Computed values

Q: What does PBE give for Cs3SF (Pm-3m)?
A: The lattice parameter a is 5.724 Å, the ρ is 3.983 g/cm^3, the mean nearest-neighbour distance is 3.099 Å and the mean S–neighbor distance (12 nearest neighbors) is 4.047 Å.